Calculated properties

- Y4Ru3Rh (P4/mmm), Ag replacing Ru (site 2 of 3), sublattice concentration 1/12: HSE substitution energy -0.31 eV
- Nb2PtPd9 (P4/mmm), In substituting for Pd (site 3 of 4), 1 in 18: MS2 (remark: doubtful: it includes the strain energy of another functional's geometry) substitution energy 1.39 eV
- HfWSi (Pnma), Ir replacing W, sublattice concentration 1/8: OFR2 (remark: doubtful: it includes the strain energy of another functional's geometry) substitution energy -0.20 eV
- LiSc2NbN4 (Fmm2), O replacing N (next to 1 Li, 1 Nb and 4 Sc), sublattice concentration 1/16: HSE substitution energy -2.53 eV
- Sr3Mg2 (P4/mbm), La replacing Sr (14-fold site), sublattice concentration 1/24: r²SCAN substitution energy 0.48 eV
- dinickel boride (Ni2B) (I4/mcm), Na replacing Ni, sublattice concentration 1/16: r²SCAN substitution energy 2.85 eV
- HfVS4 (P-3m1), Ga replacing vanadium, sublattice concentration 1/6: rVV10 substitution energy 1.32 eV
- cubic quadruple perovskite LaMn7O12, Ge replacing Mn (4-fold site), sublattice concentration 1/14: GGA-PBEsol substitution energy 1.64 eV